Computed values

PBE0-D3(BJ) on r2SCAN+rVV10 geometries predicts that one Xe atom in amorphous organosilicate dielectric (SiCOH) averaging 0.67 methyl groups per silicon atom (simulated as Si27C18O45H54) (energetically preferred site in one glass model, centered 2.93 Å from the nearest atom of the unperturbed network, closest approach Xe–H at 3.07 Å) (remark: not checked against measurements; the glass is a bond-switching model) has a dissolution energy (referenced to the free gas, negative if favorable) of -0.30 eV.
r2SCAN gives Pt on Ti's site in Ti2N (space group P42/mnm) (rich limits set by the pure elements or spontaneous vacancies, ignoring other compounds) (remark: not checked against measurements) a Pt impurity formation energy in the Ti-rich limit, referenced to bulk Pt of 2.84 eV and a Pt impurity formation energy in the N-rich limit, referenced to bulk Pt of 0.64 eV.
HSE06 on r2SCAN geometries predicts that a single Sb atom inserted into an amorphous SiCN:H network with 39 at.% H (in charge state +3, E_F = (E_VBM + E_CBM)/2, averaged over the most favourable site per cell) (remark: not checked against measurements; the glass is a bond-switching model; the glass settled further in some cells) has a formation energy with μ_Sb set to the energy of an isolated Sb atom of 4.38 eV.
r2SCAN on r2SCAN+rVV10 geometries predicts that one Cl2 molecule in a-SiO2 with a low mass density (energetically preferred site in one glass model, centered 3.13 Å from the nearest atom of the unperturbed network, closest approach Cl–O at 3.14 Å) (remark: not checked against measurements; the glass is a bond-switching model) has a dissolution energy (referenced to the free gas, negative if favorable) of -0.20 eV.